Simulation summary

According to LAK ΔSCF on r2SCAN geometries, a Ga atom (neighbours O at 1.82, 1.84 and 1.87 Å; H at 1.61 Å; nearest metal Ga at 3.04 Å; 1.61 Å from the defect) at an O vacancy holding two H (charge 0; as two H on metals; the missing O was bonded to 2 In and 1 Ga; nearest metals Ga at 1.8 Å, In at 2.3 Å, In at 2.4 Å, Ga at 3.2 Å and Ga at 3.4 Å) in InGaZnO4 (amorphous, low density, 5.24 g/cm³) (remark: not checked against measurements; a learned potential made the glass) has a Ga 2p binding energy relative to the average for gallium in the defect-free film of 0.22 eV.